Calculated properties

compound & case & method & remark & O 1s chemical shift in binding energy, referenced to the average of all O sites in the defect-free film [eV] \\
\hline
underdense amorphous InGaZnO$_{4}$ of density 5.24 g/cm³ & O atom (neighbours Ga at 1.85 Å (which has 4 O), Zn at 1.93 Å (4 O), In at 2.17 Å (6 O); 3.27 Å from the defect) at an O vacancy (charge 0; the missing O was bonded to 1 Ga and 2 Zn; nearest metals Ga at 1.6 Å, Zn at 1.7 Å, Zn at 2.1 Å, Zn at 2.9 Å and Ga at 3.0 Å) & r2SCAN ΔSCF & not checked against measurements; a learned potential made the glass; includes a lasting rearrangement of the glass & -0.05 \\